formula & space group & case & theory & nearest-neighbor Zr-C distance (charge state +1) [Å] & displacement of Zr from the lattice site in charge state +1 [Å] & nearest-neighbor Zr-Si distance (charge state 0) [Å] & displacement of Zr from the lattice site in charge state 0 [Å] & nearest-neighbor Zr-C distance (charge state -1) [Å] & displacement of Zr from the lattice site in charge state -1 [Å] \\
\hline
4H-SiC & P63mc & Zr on C's site, on the 2a site with 4 Si neighbours at a mean 1.89 Å & DFT-r2SCAN & 2.33 & 0.96 & 2.30 & 0.96 & 2.30 & 0.98 \\